Computed values

Pca2_1 Hf0.5Zr0.5O2:Sc with 6.25% Sc on the cation sublattice and 1.56% compensating plus 3.12% uncompensated V_O on the O sublattice, cell relaxed to zero stress, single Hf15Zr15Sc2O61 SQS, all units switched together through Pbcm, oxygen penetrating the cation planes by r²SCAN+rVV10 -> average anion displacement during polarization switching, measured against the cations 0.719 Å, effective anion charge averaged over the switching path -2.02 e
O interstitial in low-density amorphous InGaZnO4 (5.24 g/cm³) by r2SCAN meta-GGA (remark: a learned potential made the glass; not checked against measurements, and a related check on crystals missed) -> standard deviation among sites of the thermodynamic charge transition level (0/-2) 0.18 eV, site-to-site standard deviation of the charge transition level ε(0/-2) relative to the VBM 0.19 eV
a-Si3N4 with 4.3 NH2/nm² and 4.3 NH/nm², SiHCl3 adsorbed, 1.16 nm² supercell by r²SCAN+rVV10 (remark: not checked against measurements; includes a surface proton's move; one patch of a glass that a learned potential made; the slab has a lower form) -> molecular adsorption energy (negative if bound) -0.93 eV
HCl-modified Si(100) (3.4 HCl nm⁻² added to the bare p(2×2) buckled-dimer surface), recoil ejection of SiCl from the surface, 1.18 nm² cell, 0 K, one simulation of a 10.13 eV kick along the outward normal to the whole SiCl unit, which is anchored by 3 Si-Si bonds and whose Si sits 1.95 Å below the top atom by r²SCAN molecular dynamics -> greatest atomic displacement in the substrate at the instant the recoiling SiCl escapes 1.06 Å
gaseous imidazole by binary-encounter-Bethe (BEB) theory on Hartree-Fock orbitals with an ωB97M-V threshold -> peak electron-impact TICS 9.80 Å²
180° DW on (10-10) in wurtzite-type Al0.954B0.046N, zigzag inversion domain wall IDB*, one random distribution of the alloying elements, 216 sites in the model by LDA on r²SCAN+rVV10 geometries (remark: not checked against measurements) -> σDW 256 mJ/m², average activation energy per unit wall area for moving a flat domain wall by one step 515 mJ/m²
single gas-phase pair of neutral Na and Kr atoms, in the lowest electronic state located by scalar-relativistic r²SCAN -> highest occupied molecular orbital (HOMO) energy at r = 3 Å -2.85 eV, highest occupied molecular orbital (HOMO) energy at r = 3.25 Å -2.92 eV, highest occupied molecular orbital (HOMO) energy at r = 3.5 Å -2.98 eV
gas-phase dissociation Zn(OSiMe3) → Zn + OSiMe3 by B2GP-PLYP-D3(BJ)//ωB97X-D3(BJ) (remark: not checked against measurements) -> bond cleavage energy at 0 K 2.11 eV
bare TiN(100) slab, reaction RuO4 → RuO3* + O* at a full inhibitor layer of trimethoxy(propyl)silane (bound by Si(nPr)(OMe)3 → SiC5H13O2* + CH3O*; 1.7 per nm²), less one molecule per cell,, 1.78 nm² surface unit cell, gas-phase pressure of 10 Pa by transition-state theory on rev-vdW-DF2//r²SCAN+rVV10 (remark: not checked against measurements; from a constrained structure, not a true saddle; its electronic state is in doubt; other bonds change too; with estimated vibrations) -> log10 of the net turnover frequency in s⁻¹ at 150 °C, neglecting competing reactions 4.3, log10 of the net turnover frequency in s⁻¹ at 250 °C, neglecting competing reactions 4.3, log10 of the net turnover frequency in s⁻¹ at 350 °C, neglecting competing reactions 4.2
gas-phase ion-pair dissociation e⁻ + CH2Cl → CHCl⁺ + H⁻ + e⁻ by PBE0-D3(BJ)//ωB97X-D3(BJ) (remark: not checked against measurements) -> minimum energy thermochemically required for the reaction at 0 K 12.91 eV
F dopant at the O site of amorphous In-Ga-O with cation ratio In:Ga = 1:1, where the host O had one 1.84 Å bond to Ga and two bonds to In of 2.02 and 2.21 Å by DD-PBE0 (remark: a learned potential made the glass; not checked against measurements; one site in one model) -> (+1/-1) defect level below the bottom of the conduction band -0.24 eV
third transition state in the aqueous cleavage of the Si-O bond of Si(OSiH3)2(NH2)-OSiH3 (a cluster model of silicon oxynitride) by acid hydrolysis with H3O⁺, 3 further explicit waters, etchant at 1 mol/L, associative path; at this point: H transfer by B3LYP-D4/C-PCM -> interatomic distance r(Si-O) for the bond to the departing group 1.840 Å, modulus of the imaginary frequency ωi 520 1/cm
gas-phase ion-pair dissociation e⁻ + SnBr2I → SnBr2⁺ + I⁻ + e⁻ by CCSD(T)//ωB97X-D3(BJ) (remark: not checked against measurements) -> minimum energy thermochemically required for the reaction at 0 K 7.37 eV
t-phase ZrO2 (space group P42/nmc) with 6.25 cation% Si, zero stress, one Zr30Si2O64 special quasirandom structure (SQS) by r²SCAN+rVV10 (remark: this method missed its lab check) -> average low-frequency dielectric constant at constant strain 41.5, ε_min^S (static, smallest principal value) 20.0, intermediate principal static dielectric constant at constant strain 44.4, greatest principal value of the static relative permittivity tensor at zero strain change 60.2
zinc-blende Si0.5Ge0.5, interstitial Si, an ordered alloy, charge +1, spin 1/2, about C1 symmetry, nucleus: Si with 1 Si at 2.34 Å and 3 Ge at 2.40 to 2.41 Å, 3.39 Å from the atom with the most spin by HSE06 hybrid DFT (remark: this charge is never the stable one; sensitive to the k-mesh; the isotropic part lacks core polarization) -> ²⁹Si Fermi contact term -30.7 MHz, anisotropic ²⁹Si hyperfine constant b (A∥ = a + 2b) -1.48 MHz
HfZrO4 (Pc), C on O's site next to Sr on Hf's site, polar orthorhombic phase, Hf and Zr in alternate (001) planes, charge +4, at a 3-fold site of O, C1 symmetry, local vibrational mode: the 4th highest of 5 by r2SCAN meta-GGA (remark: its lab check passed, but had no case like this; the structure changed as it relaxed) -> change in harmonic wavenumber when the defect's carbon-12 atom is replaced by carbon-13 -22.8 1/cm
Mo(110)-(2×1)-O (θ = 1/2, 3-fold hollow sites), Cl atom (in BCl2; bonded to B) of reacted BCl3 (split into BCl2 (on Mo and O) and Cl (on Mo)), surface coverage 0.89 nm⁻² by RPBE ΔSCF on r²SCAN+rVV10 geometries (remark: its lab check passed, but had no case like this; other products may be lower) -> EB(Cl 2p3/2) (EF = 0, calibrated to one experimental line) 200.33 eV
clean (110) surface of NiAl, C atom (in C2H6Ga; bonded to 3 H and Ga; one of 2 alike) of reacted GaMe3 (split into C2H6Ga (on Ni) and CH3 (on Al and Ni)), surface coverage 1.08 nm⁻² by RPBE ΔSCF on r²SCAN+rVV10 geometries (remark: not checked against measurements; other products may be lower) -> C 1s binding energy shift with respect to C bound to 3 H and one Ga in gaseous trimethylgallium after addition of the adsorbate-free substrate's work function -1.59 eV
O vacancy in the vicinity of the a-InGaZnO4/a-Al2O3 interface, 1.2 Å into the amorphous Al2O3 from interface 1, total charge +1, reaction: H in the O vacancy → the vacancy + H on a nearby anion by r²SCAN + transition-state theory with a kT/h prefactor (remark: one path at one site in one model; the products have a lower arrangement; not checked against measurements) -> log10 k_−1 (k_−1 in s⁻¹, reverse step, ZPE-corrected) at 125 °C 4.8, log10 k_−1 (k_−1 in s⁻¹, reverse step, ZPE-corrected) at 400 °C 8.4
gas-phase dissociative ionization e⁻ + GeH3(NEtMe) → GeH2(NEtMe) + H⁺ + 2 e⁻ by PBE0-D3(BJ)//ωB97X-D3(BJ) (remark: not checked against measurements) -> minimum energy thermochemically required for the reaction at 0 K 16.82 eV
amorphous In-Ga-Zn-O (In:Ga:Zn = 4:2:3), O atom (bonded to 2 In and 1 Zn; 3.25 Å from the defect) at interstitial H (charge -1; as H on metal; nearest metals Ga at 1.6 Å, Zn at 2.0 Å, In at 2.7 Å, Zn at 3.0 Å and Zn at 3.3 Å) by HSE06 on r²SCAN geometries (remark: such values missed their lab check; a learned potential made the glass; usually not the lowest form at this charge) -> C_Q(¹⁷O) -5.95 MHz
gas-phase dissociation YEtCl2 → YEtCl + Cl by CCSD(T)//ωB97X-D3(BJ) (remark: not checked against measurements) -> bond cleavage energy at 0 K 5.54 eV
monoclinic hafnia, defect pair of La incorporated on the Hf sublattice and a vacancy on the O sublattice, charge +2, spin 1/2, on the O site with 3 Hf at a mean 2.08 Å, about C1 symmetry, nucleus: O with 3 Hf at 2.13 to 2.59 Å and 1 O at 2.39 Å, with the most spin by HSE06 hybrid DFT -> local p-channel spin population (PAW-sphere projection) 0.594 electrons
gas-phase reaction GaMe2(iPr) → GaHMe2 + propene by ωB97M(2)//PBE0-D3(BJ) (remark: not checked against measurements) -> ΔH(298 K) of reaction 94.9 kJ/mol